Computed values

With r²SCAN, we obtain for a Ga atom (bonded to 5 O; to 4 O without the defect; 3.69 Å from the defect) at an O vacancy holding one H (charge -1; as H on metal; the missing O was bonded to 2 In and 1 Ga; nearest metals Ga at 1.9 Å, In at 2.0 Å, In at 2.2 Å, Zn at 3.3 Å and Zn at 3.4 Å) in amorphous InGaZnO4 with a low mass density of 4.75 g cm⁻³ (remark: such values missed their lab check; a learned potential made the glass; the structure isn't a minimum in HSE06; metals trap two of the electrons, and in HSE06 such forms are almost never as stable as charge +1) a ⁷¹Ga quadrupole coupling constant (C_Q) of 9.1 MHz and a quadrupolar asymmetry of 0.74. With transition-state theory on rev-vdW-DF2//r2SCAN+rVV10, we obtain for the reaction O-H* + Hf(NEtMe)4 → O-Hf(NEtMe)3* + HNEtMe (Hf(NEtMe)4 = tetrakis(ethylmethylamido)hafnium) at a full inhibitor layer of acetic acid (bound by AcOH + OH* → C2H3O2* + H2O; 3.4 per nm²) on amorphous SiO2 with 4.1 OH per nm² (1.45 nm² cell, gas at 10 Pa) (remark: not checked against measurements; from a constrained structure, not a true saddle; one patch of a glass that a learned potential made; the slab has a lower form; with estimated vibrations) a kB T² d ln k/dT for the reaction from the adsorbed state at 250 °C of 0.56 eV, a log k (base 10, k in s⁻¹) for the surface reaction from the adsorbed state at 250 °C of 7.7, a decadic logarithm of the reverse reaction rate constant, k in s⁻¹, at 250 °C of 6.5 and a base-10 logarithm of the reactive sticking coefficient, 250 °C of -10.0. With r²SCAN, we obtain for a Zn atom (bonded to 3 O; to 5 O without the defect; 2.36 Å from the defect) at an O vacancy holding two H (charge +2; as one H on metal and a hydroxyl; the missing O was bonded to 1 Ga and 3 Zn; nearest metals Ga at 1.7 Å, Zn at 2.1 Å, Zn at 2.2 Å, Zn at 2.7 Å and Ga at 3.0 Å) in a-InGaZnO (In:Ga:Zn = 1:3:2) (remark: such values missed their lab check; a learned potential made the glass; includes a lasting rearrangement of the glass) a ⁶⁷Zn quadrupolar coupling constant C_Q of 43.1 MHz and a quadrupolar asymmetry of 0.85. Calculations on the reaction CH3N(CH3)CH2CHN(CH2)CH3* → CH3N(CH3)CH2CHN(CH)CH3* + H* on Al/Co-terminated CoAl(110) with rev-vdW-DF2 yield a C-H separation at the saddle point for the dissociating bond of 1.41 Å, an absolute value of the transition-state imaginary frequency, frozen slab of 434 cm⁻¹, a net atomic Bader charges summed over the adsorbate in the transition state of -0.61 e and a zero-point energy contribution to the forward activation barrier of -0.14 eV. Calculations on an O atom (bonded to W, and to Al and Ru of the surface) of intact adsorbed WOCl4 on clean RuAl(110) (surface coverage 1.00 nm⁻²) with PBEsol ΔSCF on r2SCAN+rVV10 geometries (remark: its lab check passed, but had no case like this; at best metastable, as a reacted form is lower) yield a binding energy of the O 1s photoemission line (zero at the Fermi level, calibrated using one measured line) of 531.01 eV. Calculations on the reaction SiHCl3(g) → SiCl3* + H* (dissociative adsorption; SiCl3 goes to the Ge atom and H to the Si atom) at the two atoms of one dimer (bare Si and bare Ge) on adsorbate-free Si(001)-(2×1) (surface supercell of 2.36 nm²) with r2SCAN+rVV10 yield a d(Si–Ge) at the TS (bond formed) of 2.91 Å, a d(H–Si) at the TS (bond formed) of 1.67 Å, a R(Si-H) in the transition-state geometry, bond broken of 1.63 Å and a lower bound on the size of the imaginary frequency along the reaction coordinate at the TS of 96 cm⁻¹. With PBEsol ΔSCF on HSE06 geometries, we obtain for an O atom (bonded to 3 Al at 1.83 to 1.90 Å; 2.6 Å from the defect's centre; 4.1 Å into the amorphous Al2O3 from the interface) at an O vacancy (charge 0; 5.8 Å into the amorphous Al2O3 from the interface) in a stack of Al2O3/cation-terminated In0.5Ga0.5As(001) (remark: atoms' shifts narrowly missed their lab check; one small model of the interface; the alloy is an ordered stand-in) an O 1s core-level shift with respect to the mean binding energy in the interior of a-Al2O3 without the defect of -0.27 eV, an O 1s ΔBE (initial-state part, ref. mean BE inside a-Al2O3 without the defect) of 0.19 eV and a final-state term in ΔEB(O 1s), taking the interior mean of the defect-free amorphous Al2O3 as zero of -0.46 eV. With RPBE on rescaled rev-vdW-DF2 geometries, we obtain for substitutional In at the Al site 2.2 Å below the Al/Rh-terminated RhAl(110) surface (remark: the same calculation in rev-vdW-DF2 missed its lab check on pure metals) a formation energy of substitutional In at the Al site relative to InH3(g) − 3/2 H2(g) and Al(s) of 0.29 eV and an impurity segregation energy, E(this site) − E(same site type 4.3 Å deep) of -0.02 eV. With rev-vdW-DF2, we obtain for Ir(111) with adsorbed BH2OC(CH3)(CHC(CH3)(O)) (remark: this method missed its lab check; some starts fell apart, so it may be short-lived) a chemisorption or physisorption energy (negative if bound) of -2.07 eV and a reaction energy of formation from gaseous BH3, H2O, CH4 and H2 of 1.49 eV. Calculations on HBr adsorbed on bare AlN(10-10) (coverage 1.08 per nm², reacted: split into Br (on Al) and H (on N), 1 Br-H bond opened) with rev-vdW-DF2//r2SCAN+rVV10 (remark: not checked against measurements; other products may be lower) yield a reactive chemisorption energy, gas-phase reference (negative = exothermic) of -3.25 eV. With HSE06 ΔSCF on r2SCAN+rVV10 geometries, we obtain for an I atom (bonded to Si, and to Si of the surface) of intact adsorbed SiH2I2 on Si(100)-p(2×2) (clean, buckled dimers) (surface coverage 0.85 nm⁻²) (remark: its lab check passed, but had no case like this; at best metastable, as a reacted form is lower) an I 3d5/2 core ionization energy (relative to the vacuum level of the surface with no adsorbate, calibrated using one experimental peak) of 626.03 eV. With rev-vdW-DF2 on r2SCAN+rVV10 geometries, we obtain for single Cu atom on freestanding pristine monolayer MoS2 in the 1H phase (remark: not checked against measurements) a penetration barrier through the sheet from the landing site of 4.16 eV. Calculations on one Sr atom on defect-free freestanding single-layer 1T-TiS2 (at the relaxed adatom position) with r2SCAN+rVV10 yield an atoms-in-molecules (AIM) charge on Sr of 1.57 e and a distance of closest approach between Sr and S atoms of 2.73 Å. Calculations on the reaction In* + 3 F* + 3 SiCl4(g) → In vacancy + InCl3(g) + 3 SiFCl3(g) at a top In atom (originally bonded to 6 F) on InF3(01-12) (cell area 1.17 nm²) with r2SCAN+rVV10 (remark: this method missed its lab check on which materials etch) yield an overall reaction energy per removed atom of 1.60 eV. With ωB97M-V without VV10//ωB97X-D3(BJ), we obtain for gaseous ZnClI (name: chloroiodozinc) a net dipole moment of 0.83 D. Calculations on an O atom (in C6H15O3Si; bonded to C and Si, and to W of the surface; one of 2 alike) of reacted Si(OEt)4 (split into C6H15O3Si (on W) and C2H5O (on W)) on adsorbate-free W(110) (surface coverage 0.88 nm⁻²) with RPBE ΔSCF on r2SCAN+rVV10 geometries (remark: not checked against measurements; other products may be lower) yield a core-level O 1s binding-energy shift (relative to O bonded to C and Si in gaseous Si(OEt)4, after adding the adsorbate-free surface's work function) of -0.55 eV. With transition-state theory on HSE06-D3(BJ)//r2SCAN+rVV10 (no better than guessing on published processes), we obtain for the initial uptake of HfCl4 after the inhibitor trimethoxy(propyl)silane (100 Pa; a layer with a one-molecule gap in each cell wherever it stays) on Cu2O(100) model of Cu native oxide with 5.6 bridging OH nm⁻² compared with amorphous SiO2 with 4.1 OH nm⁻² (p_precursor = 10 Pa) (remark: r2SCAN+rVV10 missed its lab check on sticking probabilities; first steps on ideal surfaces, not a film's selectivity; one patch of a glass that a learned potential made; the slab has a lower form; this approach missed its lab check on selectivity) a log₁₀ of the uptake selectivity ratio, oxidized Cu over SiO2, at 150 °C of 0.0, a log₁₀ of the uptake selectivity ratio, oxidized Cu over SiO2, at 250 °C of 0.0 and a log₁₀ of the uptake selectivity ratio, oxidized Cu over SiO2, at 350 °C of 0.0. With r²SCAN, we obtain for a vacant silicon site in B20 CoSi (remark: not checked against measurements) a lowest eigenvalue of the elastic dipole tensor (positive for lattice expansion) of -0.4 eV, an intermediate eigenvalue of the elastic dipole tensor (positive for lattice expansion) of -0.4 eV and a largest principal value of the elastic dipole tensor (positive for lattice expansion) of 1.7 eV. Calculations on the etch step (*N)2(*NH)Si(OH) + HF(g) → (*N)(*NH)SiF(OH) + *NH (HF breaking the Si-N back bond (to *N)) on β-Si3N4(0001) slab capped with 6.0 NH2/nm² and 6.0 NH/nm² (in-plane cell area of 1.50 nm²) with transition-state theory on rev-vdW-DF2//r2SCAN+rVV10 (remark: r2SCAN+rVV10 missed its lab check on barriers; a higher saddle may lie on the way) yield a decadic logarithm of the barrier-crossing frequency per vacant site in s⁻¹ from the gas at 1 Torr and 250 °C of -9.6, a decadic logarithm of the barrier-crossing frequency per vacant site in s⁻¹ from the gas at 1 Torr and 600 °C of -4.7, a log10 of the rate constant in s⁻¹ for passage from the adsorbed state through the TS at 25 °C of -19.6, a log10 of the rate constant in s⁻¹ for passage from the adsorbed state through the TS at 250 °C of -5.8 and a log10 of the rate constant in s⁻¹ for passage from the adsorbed state through the TS at 600 °C of 1.5. With ωB97M-V/SMD//B3LYP-D4, we obtain for the aqueous cleavage of the Si-H bond of Si(SiH3)(NH2)(OH)-H (a cluster model of silicon with nitrogen) by HF (3 further explicit waters, etchant at 1 mol/L, associative path) (remark: this method missed its lab check) a G_rel of the reactant complex (RC) at 25 °C, with the infinitely separated reactants set to zero of 9.7 kJ/mol, a Gibbs energy of the first transition state relative to the separated reactants (Si-F forms and Si-O forms, 25 °C) of 45.2 kJ/mol, a ΔG(INT) vs. separated reactants (adduct, 25 °C) of 4.7 kJ/mol, a Gibbs free energy of TS2 (Si–H cleavage and 3 H transfers) relative to the separated reactants at 25 °C of 56.8 kJ/mol and a relative Gibbs energy of the post-reaction complex (25 °C, separated reactants as zero) of -125.7 kJ/mol. With optB88-vdW//rev-vdW-DF2, we obtain for bond scission in adsorbed MoO((CH3)3CN) yielding the adsorbates MoO and (CH3)3CN on the Mo(110) facet (remark: the same calculation in rev-vdW-DF2 missed its lab check; a ligand is bound by another atom than usual; no saddle, and the path may rise further) a barrier along the proposed path, relative to the adsorbed reactant of 0.36 eV. With rev-vdW-DF2, we obtain for an ordered monolayer of the amine C6H7N (R-NH2 → RNH2*, R = phenyl) on bare Ru(0001) (4.54 molecules per nm², 2 per cell) (remark: this kind of calculation missed its lab check; such changes were mostly too negative; not every molecule is bonded to the surface) a work function change upon coating of -1.41 eV. With r2SCAN-D4//ωB97X-D3(BJ), we obtain for an intermediate local minimum on the potential energy surface of the gas-phase protolysis Rh(CH2CHCH2)(CO)2 + HI → RhI(CO)2 + CH3CHCH2 (S = 0, has the new Rh–I bond and the Rh–C bond to be cleaved, lacks the other reacting bonds) (remark: not checked against measurements) an enthalpy at 298 K with respect to the infinitely separated reactants of -35.3 kJ/mol. Calculations on iron at the hafnium position in monoclinic HfO2 (charge -2, spin 2, about C1 symmetry, nucleus: O with 3 Hf at 2.11 to 2.19 Å and 1 Fe at 2.23 Å, 2.23 Å from the atom with the most spin, mean of 2 alike) with HSE06 yield a principal component of A(¹⁷O) with the smallest absolute value of -5.57 MHz, a ¹⁷O principal hyperfine coupling constant (middle by magnitude) of -6.06 MHz, an oxygen-17 hyperfine interaction tensor eigenvalue farthest from zero of -9.87 MHz and an A_iso^core(¹⁷O) of 0.60 MHz.